β-Ga2O3 in C2/m, no. 12, complex of a C atom occupying an O lattice site and a Fe atom occupying a Ga lattice site (C_O–Fe_Ga), charge +3, spin 2, on the Ga site with 6 O at a mean 2.00 Å and the O site with 3 Ga at a mean 1.87 Å, about Cs symmetry, nucleus: Ga with 3 O at 1.82 to 1.91 Å, 2.64 Å from the atom with the most spin, mean of 2 alike
functional: PBEsol on HSE06 geometries
⁶⁹Ga quadrupolar coupling constant CQ: -25.2 MHz
spin density integrated over the atom's Voronoi cell: 0.024 electrons

hexagonal GaN, complex of an Al atom occupying a Ga lattice site and a Fe atom occupying a Ga lattice site (Al_Ga–Fe_Ga), charge 0, spin 5/2, about C1 symmetry, nucleus: Ga with 4 N at 1.94 to 1.95 Å, 3.18 Å from the atom with the most spin, the lower in isotropic coupling's size of 2 such
functional: r2SCAN on HSE06 geometries
⁶⁹Ga quadrupolar coupling constant CQ: 3.65 MHz
spin density integrated over the atom's Voronoi cell: 0.010 electrons

ZrHfO4 in Pc, no. 7, complex of a Ga atom occupying a Hf lattice site and a N atom occupying an O lattice site (Ga_Hf–N_O), polar orthorhombic phase, Hf and Zr in alternate (001) planes, charge +1, spin 1/2, on the O site with 2 Hf and 1 Zr at a mean 2.11 Å, about C1 symmetry, nucleus: Ga with 4 O at 1.86 to 2.15 Å and 1 N at 1.92 Å, part of the defect, 1.92 Å from the atom with the most spin
functional: DD-PBE0 on HSE06 geometries
⁶⁹Ga quadrupolar coupling constant CQ: -43.4 MHz
spin density integrated over the atom's Voronoi cell: -0.005 electrons

monoclinic ZrO2, complex of a Ga atom occupying a Zr lattice site and a Ta atom occupying a Zr lattice site (Ga_Zr–Ta_Zr), charge +1, spin 1/2, about C1 symmetry, nucleus: Ga with 6 O at 1.91 to 2.15 Å, part of the defect, 2.15 Å from the atom with the most spin
functional: hybrid DFT (HSE06)
remark: a lower, rearranged state exists
⁶⁹Ga quadrupolar coupling constant CQ: 21.9 MHz
quadrupolar asymmetry parameter ηQ: 0.80
spin density integrated over the atom's Voronoi cell: -0.007 electrons
l = 0 projected spin population in the atom's PAW sphere: -0.003 electrons
atomic p spin population ρp (PAW sphere): -0.005 electrons
d-orbital spin population in the atom's PAW sphere: -0.001 electrons